{"formula": "FeCoNi10", "sg": "C2/m, No. 12", "xc": "MACE-MPA-0 (machine-learned potential)", "cell volume per atom [Å^3/atom]": 11.0}
{"formula": "(100) BaHAt surface", "sg": "P4/nmm, No. 129", "case": "d_slab = 14.2 Å", "xc": "r²SCAN", "conduction band minimum below the vacuum level [eV]": 1.44}
{"formula": "Ca2AsH", "sg": "P4/nmm, No. 129", "xc": "SevenNet-l3i5 (machine-learned potential)", "elastic constant C44 [GPa]": 14.69, "νH": 0.277, "vL (polycrystal) [km/s]": 4.829, "polycrystalline transverse sound velocity [km/s]": 2.682, "θD^el [K]": 323.9}
{"formula": "Zr2TiGe2", "sg": "P4/mbm", "xc": "LDA", "remark": "doubtful: it includes the strain energy of another functional's geometry", "formation energy per atom [eV per atom]": -0.85}
{"formula": "Ni6Au2Sn4BiSb", "sg": "P1, No. 1", "xc": "BLYP", "DOS within ~0.4 eV of EF [states/eV per atom]": 0.497}
{"formula": "Hf2Cr3Ir", "sg": "P63/mmc", "xc": "r2SCAN+rVV10", "DOS within ~0.4 eV of EF [states/eV per atom]": 0.878}
{"formula": "chalcopyrite CuAlSe2", "sg": "I-42d, No. 122", "case": "Pd substituting for Cu (Pd_Cu), 1/16 substitution", "xc": "optB88-vdW", "total spin moment per cell [μ_B]": 0.984, "highest spin magnetic moment among all atomic sites [μ_B]": 0.413}
{"formula": "CaIn2Ge2", "sg": "P-3m1, No. 164", "case": "Na substituting for Ca (Na_Ca), 1/6 substitution", "xc": "r²SCAN", "remark": "doubtful: the k-mesh, or the interpolation on it, may be too coarse", "DOS within ~0.4 eV of EF [states/eV per atom]": 0.148}
{"formula": "(100) Pt4Pd3Sb surface", "sg": "I4/mmm, No. 139", "case": "d_slab = 4.0 Å", "xc": "r²SCAN", "mean distance to the closest neighbouring atom [angstrom]": 2.701, "z_max − z_min of the slab's atomic positions [angstrom]": 2.129, "shortest interatomic distance [angstrom]": 2.669}
{"formula": "Sc2Ag6As4O15N", "sg": "Cm, No. 8", "xc": "HSE06", "computed maximum bandgap in the neighbourhood of the Fermi energy [eV]": 1.958, "computed highest occupied to lowest unoccupied eigenvalue gap [eV]": 1.958, "highest spin magnetic moment among all atomic sites [μ_B]": 0.654}
{"formula": "Zr8Pt2In3Ga3", "sg": "I4/mmm, No. 139", "xc": "PBEsol", "formation energy per atom [eV per atom]": -0.58}
{"formula": "AgAlSiS4", "sg": "I-4, No. 82", "case": "Sn substituting for Al (Sn_Al), 1/5 substitution", "xc": "LDA", "computed maximum bandgap in the neighbourhood of the Fermi energy [eV]": 1.312, "computed highest occupied to lowest unoccupied eigenvalue gap [eV]": 0.000}
{"formula": "CaMg2Zn9", "sg": "C2/m, No. 12", "xc": "optB88-vdW", "DOS within ~0.4 eV of EF [states/eV per atom]": 0.286}
{"formula": "CsGdS2", "sg": "R-3m, No. 166", "xc": "LC-ωPBE", "computed maximum bandgap in the neighbourhood of the Fermi energy [eV]": 7.500, "computed highest occupied to lowest unoccupied eigenvalue gap [eV]": 7.500, "highest spin magnetic moment among all atomic sites [μ_B]": 6.988}
{"formula": "ScPtGa", "sg": "P-6m2, No. 187", "xc": "TASK", "DOS within ~0.4 eV of EF [states/eV per atom]": 0.479}
{"formula": "(110) CaAuZn3 surface", "sg": "Cmcm, No. 63", "case": "d_slab = 20.5 Å", "xc": "vdW-DF3-opt2", "electron work function [eV]": 3.99}